Simulation summary

Crystal  Space group  System  Functional  Remark  Result
reaction cyclo[CCHCHCHCHCHCHCH]* → CHCHCHCHCHCCHCH* on Al/Cu-terminated η2-CuAl(001) (axes b < c < a)  -  -  rev-vdW-DF2  not checked against measurements  reaction energy at infinite separation of the adsorbed species 0.13 eV
GaN (gallium nitride)  P63mc  recoiling Ga atom, wurtzite, coordinated by 4 N, 192-atom supercell at 0 K, recoil direction about 3° from [0001] and 3° from the direction to a bonded neighbor, impact parameter 0.1 Å with the N atom 1.9 Å ahead  r2SCAN molecular dynamics  -  peak kinetic energy of the most energetic secondary recoil for a primary recoil of 35.7 eV 14.8 eV; peak kinetic energy of the most energetic secondary recoil for a primary recoil of 39.1 eV 16.5 eV; peak kinetic energy of the most energetic secondary recoil for a primary recoil of 42.8 eV 18.3 eV
the aqueous cleavage of the Si-N bond of SiF3-NHSiH3 (a cluster model of silicon nitride) by HF  -  no further explicit waters, etchant at 1 mol/L, associative path  LC-ωPBE-D3(BJ)/SMD//B3LYP-D4  this method missed its lab check  relative Gibbs energy of the pre-reactive complex (25 °C, separated reactants as zero) 22.8 kJ/mol; Gibbs free energy of the first transition state (Si-F bond formation and H transfer) relative to the separated reactants at 25 °C 80.5 kJ/mol; Gibbs energy of the addition intermediate at 25 °C measured from the isolated reactants -52.0 kJ/mol; free energy of the product complex with respect to the isolated reactants at 25 °C -8.9 kJ/mol
NiSi deposited by thermal ALD on Ni/Si-terminated NiSi(010) (axes b < a < c), NiCl2 then SiH3N(CH3)2  -  doses: 10 Pa for 2 s then 100 Pa for 10 s, with 5 s purges  a mean-field microkinetic model on optB88-vdW//rev-vdW-DF2 (worse than guessing on published processes)  this model missed its lab check; growth may be false or begin too cold, as the functionals may put it too far downhill; growth from the precursor alone may be false; some by-products' volatility is assumed; saturation is unsure, as dense layers rebuild the surface; self-limited growth, off the film's composition; the amount may depend on the film's assumed reach  net growth per cycle (GPC) of Ni at 100 °C 25 atoms/nm²; net growth per cycle (GPC) of Si at 100 °C 50 atoms/nm²
Si(111), with one H on each top Si atom  -  reaction Si-H* + Ta(NMe2)5 → Si-Ta(NMe2)4* + HNMe2 (ligand exchange on a hydrogen-ended surface), 1.15 nm² cell  HSE06-D3(BJ)//r2SCAN+rVV10  its k-points omit Γ, so the gap may be too wide  calculated HOMO–LUMO gap of the thin slab before reaction (including surface states) 1.85 eV; top of the slab's occupied states referenced to vacuum before the step -5.28 eV; position of the initial slab's lowest empty electronic state relative to E_vac -3.43 eV; calculated post-reaction bandgap of the thin slab with surface states included and any volatile product desorbed 1.83 eV; ε_HOMO of the product slab relative to the vacuum level after removal of any volatile product -3.66 eV; vacuum-aligned lowest empty level of the slab after reaction and purge of any gaseous product -1.83 eV
diffusion of the Mo self-interstitial along the (103)[010] symmetric tilt grain boundary in C11b MoSi2  -  -  RPBE  not checked against measurements  [010] migration barrier 1.51 eV; [-301] migration barrier 3.23 eV; lowest-direction migration energy relative to bulk 0.25 eV; migration barrier in the easiest direction minus the bulk's, plus the segregation energy -1.87 eV
2H-WSe2 (P63/mmc) with Cl on 6.25% of the Se sites (2.0×10²¹ cm⁻³)  -  bulk layered crystal, periodic array of neutral dopants, at the undoped r2SCAN+rVV10 lattice, no spin-orbit coupling  r2SCAN on r2SCAN+rVV10 geometries  not checked against measurements  EF relative to the CB edge (undoped host, rigid bands, equal number of added electrons) 0.292 eV; density of states at the Fermi energy for a rigid-band model of the pristine host with equal electron density 1.6e+22 per eV per cm³
hydroxylated (001) face of anatase-phase TiO2 bearing 4.7 terminal OH groups per square nanometer  -  C atom (in C8H24N4Ta; bonded to 3 H and N; one of 8 alike) of the adsorbed product of the step O-H* + Ta(NMe2)5 → O-Ta(NMe2)4* + HNMe2, coverage = 0.78/nm2  HSE06 ΔSCF on r2SCAN+rVV10 geometries  its lab check passed, but had no case like this; the real surface's full reconstruction is left out; the product may have lower forms  C 1s core ionization energy (relative to the vacuum level of the surface with no adsorbate, calibrated using one experimental peak) 291.28 eV